Computed values

We ran transition-state theory on optB88-vdW//r2SCAN+rVV10 on the reaction O-[C3H9Si]* + HfCl4 → O-HfCl3* + [C3H9Si]Cl at a full inhibitor layer of (dimethylamino)trimethylsilane (bound by SiMe3(NMe2) + H* → SiC3H9* + C2H7N; 2.5 per nm²), less one molecule per cell, on α-cristobalite SiO2(101) surface with a single-silanol density of 4.9 nm⁻² (lateral cell area 1.63 nm², under 10 Pa of gas) (remark: not checked against measurements; with estimated vibrations) and found that its log10 of the net rate per site in s⁻¹, ignoring competing reactions (150 °C) is -12.6, its log10 of the net rate per site in s⁻¹, ignoring competing reactions (250 °C) is -10.0 and its log10 of the net rate per site in s⁻¹, ignoring competing reactions (350 °C) is -8.5.
When the reaction [C6H15O3Si]* + Ru(PhEt)(Et-chd) → [C6H15O3Si]Ru(PhEt)* + Et-chd (Ru(PhEt)(Et-chd) = (1-ethyl-1,4-cyclohexadiene)(ethylbenzene)ruthenium) at a full inhibitor layer of trimethoxy(propyl)silane (bound by Si(nPr)(OMe)3 → SiC6H15O3* + ½ H2; 1.9 per nm²), less one molecule per cell, on bare Ru(0001) (1.57 nm² cell, gas at 10 Pa) is calculated with transition-state theory on optB88-vdW//r2SCAN+rVV10 (remark: not checked against measurements; from a constrained structure, not a true saddle; the constraint may raise the top; with estimated vibrations), the log10 of the net rate per site in s⁻¹, ignoring competing reactions (150 °C) is -27.5, the log10 of the net rate per site in s⁻¹, ignoring competing reactions (250 °C) is -19.9 and the log10 of the net rate per site in s⁻¹, ignoring competing reactions (350 °C) is -16.5.
We ran transition-state theory on r2SCAN+rVV10 on the reaction Mo(cht)(CO)3 → Mo(cht)(CO)2* + CO* (Mo(cht)(CO)3 = tricarbonyl(cycloheptatriene)molybdenum) at a full inhibitor layer of acetic acid (bound by AcOH → C2H3O* + O* + ½ H2; 3.9 per nm²) on clean (110) facet of Mo (lateral cell area 1.54 nm², under 10 Pa of gas) (remark: not checked against measurements; a spectator ligand has slipped on or left its metal; a structure isn't fully relaxed; from a constrained structure, not a true saddle; the product can fall back, so it assumes a further step that takes 1 s; the top may be a constrained point on the way into the layer; with estimated vibrations) and found that its log10 of the net rate per site in s⁻¹, ignoring competing reactions (150 °C) is -8.3, its log10 of the net rate per site in s⁻¹, ignoring competing reactions (250 °C) is -9.8 and its log10 of the net rate per site in s⁻¹, ignoring competing reactions (350 °C) is -10.9.
When the reaction SiH3(NSi2H6) → SiH2(NSi2H6)* + H* at a full inhibitor layer of butanethiol (bound by BuSH → C4H9S* + ½ H2; 5.6 per nm²), less one molecule per cell, on bare TiN(100) (1.78 nm² cell, gas at 10 Pa) is calculated with transition-state theory on r2SCAN+rVV10 (remark: not checked against measurements; assumes that the H is carried off; its electronic state is in doubt; the reference layer relaxed to a lower form; with estimated vibrations), the log10 of the net rate per site in s⁻¹, ignoring competing reactions (150 °C) is -16.8, the log10 of the net rate per site in s⁻¹, ignoring competing reactions (250 °C) is -14.3 and the log10 of the net rate per site in s⁻¹, ignoring competing reactions (350 °C) is -12.5.
When the reaction WF6 → WF5* + F* at a full inhibitor layer of bis(dimethylamino)dimethylsilane (bound by SiMe2(NMe2)2 → SiC4H12N* + C2H6N*; 1.3 per nm²), less one molecule per cell, on clean (110) facet of W (lateral cell area 1.48 nm², under 10 Pa of gas) is calculated with transition-state theory on r2SCAN+rVV10 (remark: not checked against measurements; other bonds change too; with estimated vibrations), the log10 of the net rate per site in s⁻¹, ignoring competing reactions (250 °C) is 4.1, the log10 of the net rate per site in s⁻¹, ignoring competing reactions (400 °C) is 4.1 and the log10 of the net rate per site in s⁻¹, ignoring competing reactions (550 °C) is 4.0.
When the reaction O-H* + Ru(EtCp)(NC4H4) → O-Ru(NC4H4)* + EtCpH (Ru(EtCp)(NC4H4) = (ethylcyclopentadienyl)(pyrrolyl)ruthenium) on amorphous Al2O3 with 7.2 OH per nm² (1.11 nm² cell, gas at 10 Pa) is calculated with transition-state theory on ωB97M-V//r2SCAN+rVV10 (remark: r2SCAN+rVV10 missed its lab check on sticking probabilities; a lower path may exist; an upper limit; one patch of a glass that a learned potential made; the slab has a lower form), the log10 of the net rate per site in s⁻¹, ignoring competing reactions (150 °C) is -22.3, the log10 of the net rate per site in s⁻¹, ignoring competing reactions (250 °C) is -15.1 and the log10 of the net rate per site in s⁻¹, ignoring competing reactions (450 °C) is -8.9.
When the reaction [C6H6N]* + Ru(EtCp)2 → EtCp* + [C6H6N]Ru(EtCp) (Ru(EtCp)2 = bis(ethylcyclopentadienyl)ruthenium) at a full inhibitor layer of aniline (bound by aniline + OH* → C6H6N* + H2O; 4.9 per nm²) on hydroxylated w-ZnO(0001) with 5.6 bridging OH nm⁻² (lateral cell area 1.44 nm², under 10 Pa of gas) is calculated with transition-state theory on rev-vdW-DF2//r2SCAN+rVV10 (remark: not checked against measurements; a surface atom is drawn up, over an unknown barrier; from a constrained structure, not a true saddle; the final products' energy is unknown; the polar slab has an unscreened field; with estimated vibrations), the log10 of the net rate per site in s⁻¹, ignoring competing reactions (150 °C) is -59.5, the log10 of the net rate per site in s⁻¹, ignoring competing reactions (250 °C) is -48.3 and the log10 of the net rate per site in s⁻¹, ignoring competing reactions (350 °C) is -40.7.
We ran transition-state theory on HSE06-D3(BJ)//r2SCAN+rVV10 on the reaction HfCl4 → HfCl3* + Cl* at a full inhibitor layer of 1,2-ethanedithiol (bound by ethanedithiol + OH* → C2H5S2* + H2O; 3.3 per nm²) on amorphous HfO2 surface bearing 6.7 OH groups per nm² (lateral cell area 1.19 nm², under 10 Pa of gas) (remark: not checked against measurements; one patch of a glass that a learned potential made; the product can fall back, so it assumes a further step that takes 1 s; with estimated vibrations) and found that its log10 of the net rate per site in s⁻¹, ignoring competing reactions (150 °C) is -7.1, its log10 of the net rate per site in s⁻¹, ignoring competing reactions (250 °C) is -7.5 and its log10 of the net rate per site in s⁻¹, ignoring competing reactions (350 °C) is -8.5.
When the reaction O-H* + Ru(PhEt)(Et-chd) → O-Ru(PhEt)(Et-chd·H)* (Ru(PhEt)(Et-chd) = (1-ethyl-1,4-cyclohexadiene)(ethylbenzene)ruthenium) on OH-functionalized 4H-SiC(0001) with one group on each top-layer Si atom (lateral cell area 0.98 nm², under 10 Pa of gas) is calculated with transition-state theory on r2SCAN+rVV10 (remark: this method missed its lab check on sticking probabilities; a lower path may exist; crowded by its periodic images; on the hexagonally stacked one of this polytype's two terraces; the product can fall back, so it assumes a further step that takes 1 s), the log10 of the net rate per site in s⁻¹, ignoring competing reactions (150 °C) is -21.1, the log10 of the net rate per site in s⁻¹, ignoring competing reactions (250 °C) is -20.0, the log10 of the net rate per site in s⁻¹, ignoring competing reactions (350 °C) is -19.2 and the log10 of the net rate per site in s⁻¹, ignoring competing reactions (450 °C) is -18.6.
When the reaction O-H* + HfCp(NMe2)3 → O-Hf(NMe2)3* + CpH (with further changes of bonds; HfCp(NMe2)3 = (cyclopentadienyl)tris(dimethylamido)hafnium) on hydroxylated rutile SnO2(110) surface, terminal OH density 4.7 nm⁻² and bridging OH density 4.7 nm⁻² (lateral cell area 1.29 nm², under 10 Pa of gas) is calculated with transition-state theory on optB88-vdW//r2SCAN+rVV10 (remark: r2SCAN+rVV10 missed its lab check on sticking probabilities; a higher saddle may lie on the way; a lower path may exist; an electron probably moves on adsorption; other bonds change too; sensitive to the slab's thickness; with estimated vibrations), the log10 of the net rate per site in s⁻¹, ignoring competing reactions (150 °C) is -3.5, the log10 of the net rate per site in s⁻¹, ignoring competing reactions (250 °C) is -3.7, the log10 of the net rate per site in s⁻¹, ignoring competing reactions (350 °C) is -3.9 and the log10 of the net rate per site in s⁻¹, ignoring competing reactions (450 °C) is -3.9.
We ran transition-state theory on rev-vdW-DF2//r2SCAN+rVV10 on the reaction MoH2(C5H5)* + H2 → MoH3(C5H5)* + H* (with that H on an atom that held the fragment) on hydroxylated monoclinic ZrO2(-111), with 4.5 bridging OH per nm², carrying the product of O-H* + MoCp2H2 → O-MoH2(C5H5)* + CpH (1.33 nm² cell, gas at 10 Pa) (remark: not checked against measurements; a higher saddle may lie on the way; an unconfirmed saddle; from a constrained structure, not a true saddle; the product can fall back, so it assumes a further step that takes 1 s) and found that its log10 of the net rate per site in s⁻¹, ignoring competing reactions (150 °C) is -7.0, its log10 of the net rate per site in s⁻¹, ignoring competing reactions (250 °C) is -7.6, its log10 of the net rate per site in s⁻¹, ignoring competing reactions (350 °C) is -8.1 and its log10 of the net rate per site in s⁻¹, ignoring competing reactions (450 °C) is -8.4.
We ran transition-state theory on HSE06-D3(BJ)//r2SCAN+rVV10 on the reaction RuH(PhEt)* + H2 → RuH(H2)* + PhEt on Si(100)-(2×1), with one H on each dimer atom, carrying the product of Ru(PhEt)(Et-chd) → Ru(PhEt)* + Et-chd (1.18 nm² cell, gas at 10 Pa) (remark: not checked against measurements; a lower path may exist; the adsorbed product is no minimum; the precursor's own reaction is doubtful; the products lie above the transition state) and found that its log10 of the net rate per site in s⁻¹, ignoring competing reactions (150 °C) is -11.8, its log10 of the net rate per site in s⁻¹, ignoring competing reactions (250 °C) is -8.0, its log10 of the net rate per site in s⁻¹, ignoring competing reactions (350 °C) is -5.5 and its log10 of the net rate per site in s⁻¹, ignoring competing reactions (450 °C) is -3.9.
We ran transition-state theory on r2SCAN+rVV10 on the reaction O-H* + MoCl5 → O-MoCl4* + HCl at a full inhibitor layer of 3-hexyne (bound by hexyne + H* → C6H11*; 2.7 per nm²), less one molecule per cell, on amorphous WO3 slab with a surface OH density of 4.1 per nm², modeling the native oxide on tungsten (lateral cell area 1.46 nm², under 10 Pa of gas) (remark: not checked against measurements; from a constrained structure, not a true saddle; one patch of a glass that a learned potential made; the products lie above the transition state; with estimated vibrations) and found that its log10 of the net rate per site in s⁻¹, ignoring competing reactions (250 °C) is -1.6, its log10 of the net rate per site in s⁻¹, ignoring competing reactions (400 °C) is -1.1 and its log10 of the net rate per site in s⁻¹, ignoring competing reactions (550 °C) is -0.8.
When the reaction [C7H8N]* + HfCl4 → Cl* + [C7H8N]HfCl3 at a full inhibitor layer of p-toluidine (bound by toluidine → C7H8N* + ½ H2; 4.0 per nm²), less one molecule per cell, on clean (111) facet of Cu (lateral cell area 1.48 nm², under 10 Pa of gas) is calculated with transition-state theory on r2SCAN+rVV10 (remark: not checked against measurements; from a constrained structure, not a true saddle; the products lie above the transition state; the top may be a constrained point on the way into the layer; with estimated vibrations), the log10 of the net rate per site in s⁻¹, ignoring competing reactions (150 °C) is -5.8, the log10 of the net rate per site in s⁻¹, ignoring competing reactions (250 °C) is -1.2 and the log10 of the net rate per site in s⁻¹, ignoring competing reactions (350 °C) is 0.5.
When the reaction Mo(PhEt)(PhEt·H)* + H2 → MoH(PhEt)(PhEt·H)* + H* (with that H on an atom that held the fragment) on β-Si3N4(0001) with 6.0 OH and 6.0 NH per nm², carrying the product of O-H* + Mo(PhEt)2 → O-Mo(PhEt)(PhEt·H)* (1.50 nm² cell, gas at 10 Pa) is calculated with transition-state theory on optB88-vdW//r2SCAN+rVV10 (remark: not checked against measurements; a by-product's leaving isn't counted; a lower path may exist; a product has no bond to the surface, and might desorb; other bonds change too; the product can fall back, so it assumes a further step that takes 1 s; the reference surface relaxed to a lower form; the slab has a lower form; the surface rearranged as it relaxed), the log10 of the net rate per site in s⁻¹, ignoring competing reactions (150 °C) is -7.4, the log10 of the net rate per site in s⁻¹, ignoring competing reactions (250 °C) is -7.3, the log10 of the net rate per site in s⁻¹, ignoring competing reactions (350 °C) is -7.8 and the log10 of the net rate per site in s⁻¹, ignoring competing reactions (450 °C) is -8.2.
We ran transition-state theory on ωB97M-V//r2SCAN+rVV10 on the reaction Ge-H* + PH2(tBu) → Ge-tBu* + PH3 (PH2(tBu) = (tert-butyl)phosphine) on germanium (100) surface, 2×1 dimer reconstruction, with one hydrogen atom on each dimer atom (lateral cell area 1.28 nm², under 10 Pa of gas) (remark: r2SCAN+rVV10 missed its lab check on sticking probabilities; from a constrained structure, not a true saddle; with estimated vibrations) and found that its log10 of the net rate per site in s⁻¹, ignoring competing reactions (150 °C) is -26.4, its log10 of the net rate per site in s⁻¹, ignoring competing reactions (250 °C) is -21.4, its log10 of the net rate per site in s⁻¹, ignoring competing reactions (350 °C) is -18.0 and its log10 of the net rate per site in s⁻¹, ignoring competing reactions (450 °C) is -15.5.